When a neutral O vacancy (next to 3 In and 1 Mg) in MgCdIn4O8 (R3m) (28-atom cell) is calculated with DFT (r2SCAN), the theoretical largest gap near EF is 0.354 eV and the theoretical energy of the lowest unoccupied state relative to the highest occupied state is 0.354 eV.
We ran DFT (LDA) on a neutral cobalt-on-germanium antisite defect in spinel Co₂GeO₄ (supercell size: 28 atoms) and found that its DOS within ~0.4 eV of EF is 0.911 states/eV per atom, its spin polarization ratio near the Fermi energy is -53.88 %, its total spin moment ms of the cell is 26.95 μ_B and its max. atomic spin moment ms is 2.542 μ_B.